[HSE] A15 triniobium aluminide [Pm-3n, no. 223], Nb-site Lu, dopant: Lu, 8.33%: mean density of states in a window of roughly ±0.4 eV centred on EF = 0.845 states/eV per atom
[HSEsol] Mo4AsP3 [Pm]: mean density of states in a window of roughly ±0.4 eV centred on EF = 0.371 states/eV per atom, enthalpy of mixing ΔH_mix from the Pnma end members MoAs and MoP = 9.887 meV/atom
[HSE] Sn3Ge4Si5 [Pm], As substituting for Ge (next to 2 Ge and 2 Si), 1 in 8: mean density of states in a window of roughly ±0.4 eV centred on EF = 0.115 states/eV per atom
[r²SCAN] Ta7PbW8 [C2/m], close pair: mean density of states in a window of roughly ±0.4 eV centred on EF = 0.589 states/eV per atom, defect pairing energy (negative when pairing is favourable) = -0.215 eV
[GGA-PBEsol] tetragonal Al6MoZr [P4/mmm, no. 123], Zr-site Y, 1 in every 4 substituted: mean density of states in a window of roughly ±0.4 eV centred on EF = 0.410 states/eV per atom
[HSE12s] CaLa2CoBi [P2/m]: mean density of states in a window of roughly ±0.4 eV centred on EF = 0.483 states/eV per atom
[PBEsol+SOC] tetragonal Pd5CrP [P4/mmm, no. 123]: mean density of states in a window of roughly ±0.4 eV centred on EF = 0.699 states/eV per atom, largest on-site spin moment = 3.123 Bohr magnetons, magnitude of the largest atomic orbital magnetic moment = 0.019 Bohr magnetons
[MS-B86bl] CsCl-type ruthenium monoaluminide, Al-site Bi, 1 in every 16 substituted: mean density of states in a window of roughly ±0.4 eV centred on EF = 0.712 states/eV per atom
[HSE] tetragonal GaPd2Mg [P4/mmm, no. 123]: mean density of states in a window of roughly ±0.4 eV centred on EF = 0.305 states/eV per atom
[r2SCAN-L] trigonal Al2Cu2Pt [P3m1, no. 156], neutral vacant Al site (8-fold site), 30-atom supercell: mean density of states in a window of roughly ±0.4 eV centred on EF = 0.350 states/eV per atom
[r2SCAN+rVV10] trigonal dititanium nitride [P-3m1, no. 164]: mean density of states in a window of roughly ±0.4 eV centred on EF = 0.746 states/eV per atom
[GGA-PBEsol] cubic ZnCuAs [F-43m, no. 216], Zn-site Ga, 1 in every 8 substituted: mean density of states in a window of roughly ±0.4 eV centred on EF = 0.250 states/eV per atom
[r²SCAN] tetragonal Ni2TiSc [P4/mmm, no. 123], Ni-site Pt, dopant: Pt, 25%: mean density of states in a window of roughly ±0.4 eV centred on EF = 0.821 states/eV per atom
[GGA-PBEsol] orthorhombic Cu2CaAs2 [Cmme, no. 67], Cu-site Zn (5-fold site), 1 in every 12 substituted: mean density of states in a window of roughly ±0.4 eV centred on EF = 0.259 states/eV per atom
[HSE] monoclinic Sn2Ti5 [C2/m, no. 12], Ti-site vanadium (site 1 of 3), 1 in every 20 substituted: mean density of states in a window of roughly ±0.4 eV centred on EF = 0.454 states/eV per atom, net magnetic moment of the simulation cell (spin only) = 0.001 Bohr magnetons, largest on-site spin moment = 2.571 Bohr magnetons
[GGA-PBEsol] Nb2TiSiC4 [P3m1]: mean density of states in a window of roughly ±0.4 eV centred on EF = 0.422 states/eV per atom
[r2SCAN+SOC] monoclinic zirconium disilicide [C2/c, no. 15], Si-site Pt (next to 4 Si and 4 Zr), 1 in every 20 substituted: mean density of states in a window of roughly ±0.4 eV centred on EF = 0.258 states/eV per atom
[SCAN+rVV10] trigonal Zr3HfSe6Te2 [P3m1, no. 156]: mean density of states in a window of roughly ±0.4 eV centred on EF = 0.199 states/eV per atom
[r²SCAN] tetragonal Pd6TaTe [P4/mmm, no. 123], neutral vacant Te site, 32-atom supercell: mean density of states in a window of roughly ±0.4 eV centred on EF = 0.465 states/eV per atom
[r²SCAN] TiPt8 [I4/mmm]: mean density of states in a window of roughly ±0.4 eV centred on EF = 0.799 states/eV per atom
[SCAN+rVV10] hexagonal Mo3TaC2N2 [P-6m2, no. 187], C-site Cl, 1 in every 8 substituted: mean density of states in a window of roughly ±0.4 eV centred on EF = 0.272 states/eV per atom
[LDA] rhombohedral Bi3La8Te4Se [R-3m, no. 166]: mean density of states in a window of roughly ±0.4 eV centred on EF = 0.488 states/eV per atom
[GGA-PBEsol] orthorhombic NiFeCoO4 [Imma, no. 74], Ni-site Zn, 1 in every 4 substituted (remark: doubtful): mean density of states in a window of roughly ±0.4 eV centred on EF = 0.379 states/eV per atom, spin polarization P close to the Fermi level = -35.58 %, net magnetic moment of the simulation cell (spin only) = 14 Bohr magnetons, largest on-site spin moment = 3.339 Bohr magnetons
[HSE] monoclinic Ni2Hf6CO [C2/m, no. 12]: mean density of states in a window of roughly ±0.4 eV centred on EF = 0.355 states/eV per atom
[r2SCAN+SOC] RuIr5 [Cmmm]: mean density of states in a window of roughly ±0.4 eV centred on EF = 0.846 states/eV per atom
[GGA-PBEsol] ZrNi5As [P4/mmm], neutral Ni vacancy (12-fold site), 28-atom cell: mean density of states in a window of roughly ±0.4 eV centred on EF = 0.468 states/eV per atom
[HLE17] hexagonal Co6BGe2 [P-62m, no. 189], neutral Co on the Ge site, 27-atom supercell: mean density of states in a window of roughly ±0.4 eV centred on EF = 0.808 states/eV per atom, spin polarization P close to the Fermi level = -68.07 %, net magnetic moment of the simulation cell (spin only) = 25.24 Bohr magnetons, largest on-site spin moment = 1.719 Bohr magnetons
[OFR2] rhombohedral InRh4Hf3 [R-3m, no. 166]: mean density of states in a window of roughly ±0.4 eV centred on EF = 0.690 states/eV per atom
[HSE12s] orthorhombic Ir4Mo11La [Immm, no. 71], dopants on nearby sites (remark: doubtful: the cell's symmetry or starting geometry may have kept it from a lower structure): mean density of states in a window of roughly ±0.4 eV centred on EF = 0.930 states/eV per atom
[r2SCAN+SOC] monoclinic Nb2Zr3CN4 [Cm, no. 8], neutral vacant N site (site 1 of 4), 30-atom supercell: mean density of states in a window of roughly ±0.4 eV centred on EF = 0.355 states/eV per atom
[r²SCAN] monoclinic CdAs4 [P2_1/c, no. 14], As-site Ge (4-fold site), 1 in every 24 substituted: mean density of states in a window of roughly ±0.4 eV centred on EF = 0.142 states/eV per atom
[r²SCAN] orthorhombic Mn5La2B4 [Fmmm, no. 69]: mean density of states in a window of roughly ±0.4 eV centred on EF = 0.557 states/eV per atom, spin polarization P close to the Fermi level = -30.03 %, largest on-site spin moment = 3.213 Bohr magnetons